Simulation summary

| formula | symmetry | functional | remark | result | observed |
|---|---|---|---|---|---|
| La2RhN3 | Immm | r2SCAN meta-GGA | metallic, and in good metals electrons carry most of the heat | electronic contribution to the thermal conductivity at 300 K (Wiedemann–Franz law) 41 W/mK; bulk/shear modulus ratio 1.92; longitudinal wave velocity 5.97 km s⁻¹; transverse elastic wave velocity v<sub>t</sub> 3.31 km s⁻¹; mean acoustic wave velocity 3.68 km s⁻¹; Debye temperature 440 K; minimum lattice thermal conductivity κ<sub>min</sub> 1.1 W/mK | - |
| SnSc<sub>3</sub>N<sub>2</sub> | P6<sub>3</sub>/mmc, #194 | r2SCAN meta-GGA | metallic, and in good metals electrons carry most of the heat | Wiedemann–Franz estimate of the electron thermal conductivity in PBEsol at 300 K 57 W/mK; bulk/shear modulus ratio 1.39; longitudinal wave velocity 7.21 km s⁻¹; transverse elastic wave velocity v<sub>t</sub> 4.37 km s⁻¹; mean acoustic wave velocity 4.83 km s⁻¹; Debye temperature 583 K; minimum lattice thermal conductivity κ<sub>min</sub> 1.5 W/mK | - |
| In<sub>2</sub>Ag<sub>4</sub>La | I4/mmm, #139 | r2SCAN meta-GGA | metallic, and in good metals electrons carry most of the heat | electronic contribution to the thermal conductivity at 300 K (Wiedemann–Franz law) 29 W/mK; bulk/shear modulus ratio 2.69; longitudinal wave velocity 3.67 km s⁻¹; transverse elastic wave velocity v<sub>t</sub> 1.83 km s⁻¹; mean acoustic wave velocity 2.05 km s⁻¹; Debye temperature 220 K; minimum lattice thermal conductivity κ<sub>min</sub> 0.53 W/mK | - |
| β-MoB | Cmcm | r2SCAN meta-GGA | metallic, and in good metals electrons carry most of the heat | electronic contribution to the thermal conductivity at 300 K (Wiedemann–Franz law) 58 W/mK; bulk/shear modulus ratio 1.56; longitudinal wave velocity 8.35 km s⁻¹; transverse elastic wave velocity v<sub>t</sub> 4.91 km s⁻¹; mean acoustic wave velocity 5.44 km s⁻¹; Debye temperature 744 K; minimum lattice thermal conductivity κ<sub>min</sub> 2.1 W/mK | MoB (phase not stated): Debye temperature 553 K (calorimetric, low-temperature specific heat) |